Task: estimate the r²SCAN result for a Zn atom (neighbours O at 1.93, 1.97 and 2.04 Å; H at 1.71 Å; nearest metal Zn at 2.93 Å; 1.71 Å from the defect) at an O vacancy holding one H (charge -1; as H on metal; the missing O was bonded to 4 Zn; nearest metals Zn at 1.8 Å, Zn at 1.9 Å, Zn at 2.1 Å, Zn at 2.1 Å and Ga at 3.5 Å) in amorphous indium gallium zinc oxide with an atomic ratio of In:Ga:Zn = 5:1:6 (remark: not checked against measurements; a learned potential made the glass; it may ionize in a larger cell; metals trap two of the electrons, and in HSE06 such forms are almost never as stable as charge +1; without the cell's charged background, about 0.2 eV higher per unit of positive charge; with the core hole its sign may differ).
Answer: Zn 1s BE shift (initial state only) vs. mean Zn BE of the defect-free film 0.55 eV and initial-state Zn 1s core-level shift (CLS) from the same atom's binding energy in the pristine structure 0.72 eV

Q: What does r²SCAN give for a Zn atom (bonded to 4 O; to 5 O without the defect; 3.90 Å from the defect) at an O vacancy (charge 0; the missing O was bonded to 4 Zn; nearest metals Zn at 1.5 Å, Zn at 1.7 Å, Zn at 2.4 Å, Zn at 2.9 Å and Zn at 3.0 Å) in amorphous Ga-Zn mixed oxide with a molar Ga-to-Zn ratio of 1:5 (remark: not checked against measurements; a learned potential made the glass; includes a lasting rearrangement of the glass; with the core hole its sign may differ)?
A: The Zn 1s BE shift (initial state only) vs. mean Zn BE of the defect-free film is -0.17 eV and the initial-state Zn 1s core-level shift (CLS) from the same atom's binding energy in the pristine structure is 0.11 eV.

Task: estimate the r²SCAN result for a Zn atom (bonded to 4 O; 3.76 Å from the defect) at an O vacancy holding one H (charge +1; as H on metal; the missing O was bonded to 4 Zn; nearest metals Zn at 1.9 Å, Zn at 1.9 Å, Zn at 2.1 Å, Zn at 2.6 Å and Zn at 3.2 Å) in amorphous In-Zn mixed oxide with a molar In-to-Zn ratio of 1:5 (remark: not checked against measurements; a learned potential made the glass; without the cell's charged background, about 0.2 eV higher per unit of positive charge; with the core hole its sign may differ).
Answer: Zn 1s BE shift (initial state only) vs. mean Zn BE of the defect-free film -0.23 eV and initial-state Zn 1s core-level shift (CLS) from the same atom's binding energy in the pristine structure -0.01 eV